## a 4-layer stack of H-MoTe2 in AbA BcB CaC AbA stacking, sites lettered from the bottom, anions in capitals, doped by two symmetric gates, carriers at 300 K, atoms held fixed
r2SCAN+rVV10 results
remark: not checked against measurements; rough if the carriers fill a light pocket
Fermi energy minus valence-band-edge energy at a sheet hole density of 3×10¹³ cm⁻²: -1 meV
Fermi energy minus valence-band-edge energy at a sheet hole density of 1×10¹³ cm⁻²: 24 meV
Fermi energy minus valence-band-edge energy at a sheet hole density of 0.3×10¹³ cm⁻²: 58 meV
Fermi-level offset E$_{F}$ − E$_{c}$ at an n-type sheet carrier concentration of 0.3×10¹³ cm⁻²: -82 meV
Fermi-level offset E$_{F}$ − E$_{c}$ at an n-type sheet carrier concentration of 1×10¹³ cm⁻²: -49 meV
Fermi-level offset E$_{F}$ − E$_{c}$ at an n-type sheet carrier concentration of 3×10¹³ cm⁻²: -14 meV

## 4-layer stack of InSe in AbbA BccB CaaC AbbA stacking, notation starts at the bottom, capitals mark anions, charge added by symmetric dual gating, carriers thermalized at 300 K, structure kept fixed
r2SCAN+rVV10 results
remark: not checked against measurements; rough if the carriers fill a light pocket
Fermi energy minus valence-band-edge energy at a sheet hole density of 3×10¹³ cm⁻²: 1 meV
Fermi energy minus valence-band-edge energy at a sheet hole density of 1×10¹³ cm⁻²: 42 meV
Fermi energy minus valence-band-edge energy at a sheet hole density of 0.3×10¹³ cm⁻²: 77 meV
Fermi-level offset E$_{F}$ − E$_{c}$ at an n-type sheet carrier concentration of 0.3×10¹³ cm⁻²: 56 meV
Fermi-level offset E$_{F}$ − E$_{c}$ at an n-type sheet carrier concentration of 1×10¹³ cm⁻²: 132 meV
Fermi-level offset E$_{F}$ − E$_{c}$ at an n-type sheet carrier concentration of 3×10¹³ cm⁻²: 339 meV

## a 4-layer stack of WS2 in AbA BcB CaC AbA stacking, sites lettered from the bottom, anions in capitals, doped by two symmetric gates, carriers at 300 K, atoms held fixed
r2SCAN+rVV10 results
remark: not checked against measurements; rough if the carriers fill a light pocket
Fermi energy minus valence-band-edge energy at a sheet hole density of 3×10¹³ cm⁻²: -96 meV
Fermi energy minus valence-band-edge energy at a sheet hole density of 1×10¹³ cm⁻²: -24 meV
Fermi energy minus valence-band-edge energy at a sheet hole density of 0.3×10¹³ cm⁻²: 19 meV
Fermi-level offset E$_{F}$ − E$_{c}$ at an n-type sheet carrier concentration of 0.3×10¹³ cm⁻²: -59 meV
Fermi-level offset E$_{F}$ − E$_{c}$ at an n-type sheet carrier concentration of 1×10¹³ cm⁻²: -27 meV
Fermi-level offset E$_{F}$ − E$_{c}$ at an n-type sheet carrier concentration of 3×10¹³ cm⁻²: 17 meV

## a parallel bilayer of WSe2 in AbA BcB stacking, sites lettered from the bottom, anions in capitals, doped by two symmetric gates, carriers at 300 K, atoms held fixed
rev-vdW-DF2 with spin-orbit coupling results
remark: not checked against measurements; rough if the carriers fill a light pocket
Fermi energy minus valence-band-edge energy at a sheet hole density of 3×10¹³ cm⁻²: -79 meV
Fermi energy minus valence-band-edge energy at a sheet hole density of 1×10¹³ cm⁻²: -32 meV
Fermi energy minus valence-band-edge energy at a sheet hole density of 0.3×10¹³ cm⁻²: 7 meV
Fermi-level offset E$_{F}$ − E$_{c}$ at an n-type sheet carrier concentration of 0.3×10¹³ cm⁻²: -44 meV
Fermi-level offset E$_{F}$ − E$_{c}$ at an n-type sheet carrier concentration of 1×10¹³ cm⁻²: -7 meV
Fermi-level offset E$_{F}$ − E$_{c}$ at an n-type sheet carrier concentration of 3×10¹³ cm⁻²: 37 meV

## 2L GaSe in the parallel AbbA BccB structure, notation starts at the bottom, capitals mark anions, charge added by symmetric dual gating, carriers thermalized at 300 K, structure kept fixed
r2SCAN+rVV10 results
remark: not checked against measurements; rough if the carriers fill a light pocket
Fermi energy minus valence-band-edge energy at a sheet hole density of 3×10¹³ cm⁻²: 19 meV
Fermi energy minus valence-band-edge energy at a sheet hole density of 1×10¹³ cm⁻²: 53 meV
Fermi energy minus valence-band-edge energy at a sheet hole density of 0.3×10¹³ cm⁻²: 86 meV
Fermi-level offset E$_{F}$ − E$_{c}$ at an n-type sheet carrier concentration of 0.3×10¹³ cm⁻²: -13 meV
Fermi-level offset E$_{F}$ − E$_{c}$ at an n-type sheet carrier concentration of 1×10¹³ cm⁻²: 32 meV
Fermi-level offset E$_{F}$ − E$_{c}$ at an n-type sheet carrier concentration of 3×10¹³ cm⁻²: 86 meV

## rhombohedral-stacked MoS$_{2}$ bilayer in the AbA BcB configuration, notation starts at the bottom, capitals mark anions, charge added by symmetric dual gating, carriers thermalized at 300 K, structure kept fixed
LDA results
remark: not checked against measurements; rough if the carriers fill a light pocket
Fermi energy minus valence-band-edge energy at a sheet hole density of 3×10¹³ cm⁻²: -70 meV
Fermi energy minus valence-band-edge energy at a sheet hole density of 1×10¹³ cm⁻²: -9 meV
Fermi energy minus valence-band-edge energy at a sheet hole density of 0.3×10¹³ cm⁻²: 31 meV
Fermi-level offset E$_{F}$ − E$_{c}$ at an n-type sheet carrier concentration of 0.3×10¹³ cm⁻²: -75 meV
Fermi-level offset E$_{F}$ − E$_{c}$ at an n-type sheet carrier concentration of 1×10¹³ cm⁻²: -42 meV
Fermi-level offset E$_{F}$ − E$_{c}$ at an n-type sheet carrier concentration of 3×10¹³ cm⁻²: -8 meV

## antiparallel bilayer PtSe$_{2}$ with AbC AcB stacking, notation starts at the bottom, capitals mark anions, charge added by symmetric dual gating, carriers thermalized at 300 K, structure kept fixed
LDA results
remark: not checked against measurements; rough if the carriers fill a light pocket
Fermi energy minus valence-band-edge energy at a sheet hole density of 3×10¹³ cm⁻²: 7 meV
Fermi energy minus valence-band-edge energy at a sheet hole density of 1×10¹³ cm⁻²: 44 meV
Fermi energy minus valence-band-edge energy at a sheet hole density of 0.3×10¹³ cm⁻²: 78 meV
Fermi-level offset E$_{F}$ − E$_{c}$ at an n-type sheet carrier concentration of 0.3×10¹³ cm⁻²: -49 meV
Fermi-level offset E$_{F}$ − E$_{c}$ at an n-type sheet carrier concentration of 1×10¹³ cm⁻²: -10 meV
Fermi-level offset E$_{F}$ − E$_{c}$ at an n-type sheet carrier concentration of 3×10¹³ cm⁻²: 38 meV